DFT results

crystal & system & method & remark & infrared intensity (per cell, field normal to the surface) [km/mol] \\
\hline
Si(100)-(2×1), with one H on each dimer atom & band of the Si-H stretch of SiH bonded to three Si (3 modes per cell) at the reacting site before the step Si-H* + Hf(NEtMe)4 → Si-Hf(NEtMe)3* + HNEtMe, 1.2 nm² cell & r2SCAN+rVV10 & not checked against measurements; this method's intensities are noisy on Si and Ge, and weak ones by twofold or more & 55 \\